r²SCAN gives Hg substituting for Pt in PtAsCu6 (space group Fm-3m) (1 in 4) a density of states within about 0.4 eV of the Fermi level of 0.351 states/eV per atom.
AM05 gives MgCdHf2Re4Fe4 (space group P1) a density of states within about 0.4 eV of the Fermi level of 0.916 states/eV per atom, a spin polarisation near the Fermi level of -3.33 % and a largest spin moment on one atom of 1.426 μB.
GGA-PBE predicts that bismuth at the tellurium position (site 1 of 2) in Pt3 Se4 Te2 (space group P3m1) (1 in 8) has a density of states within about 0.4 eV of the Fermi level of 0.294 states/eV per atom.
optB88-vdW gives ordered W₀.₅Mo₀.₅Te₂ (space group P2₁/m) a density of states within about 0.4 eV of the Fermi level of 0.334 states/eV per atom.
GGA-PBE gives a neutral Li vacancy in LiPdGa2 (space group Fm-3m) (32-atom cell) a density of states within about 0.4 eV of the Fermi level of 0.245 states/eV per atom.
r²SCAN gives Al2 Au1 (space group I4/mcm) a density of states within about 0.4 eV of the Fermi level of 0.320 states/eV per atom.
GGA-PBE predicts that tungsten at the titanium position in Co1 Mn1 Ti2 (space group Fm3̄m) (1 in 16) has a density of states within about 0.4 eV of the Fermi level of 0.601 states/eV per atom, a spin polarisation near the Fermi level of 19.68 % and a largest spin moment on one atom of 0.390 μB.
GGA-PBEsol gives Ti substituting for Ta (12-fold site) in Ta3B4 (space group Immm) (1 in 15) a density of states within about 0.4 eV of the Fermi level of 0.258 states/eV per atom.
GFN1-xTB (tight binding) gives a neutral vacancy on the germanium sublattice in ordered Ge₀.₁₂₅Si₀.₈₇₅ (space group R3) (32-atom cell) a density of states within about 0.4 eV of the Fermi level of 0.289 states/eV per atom.
WC gives a sheet of Ta2MoWS8 a density of states within about 0.4 eV of the Fermi level of 0.421 states/eV per atom.
GGA-PBE predicts that a neutral vacancy on the germanium sublattice (site 2 of 6) in C1 Ge3 (space group P3m1) (32-atom cell) has a density of states within about 0.4 eV of the Fermi level of 0.190 states/eV per atom.
GGA-PBE predicts that Ag1 Al1 Ni1 (space group I4mm) has a density of states within about 0.4 eV of the Fermi level of 0.404 states/eV per atom.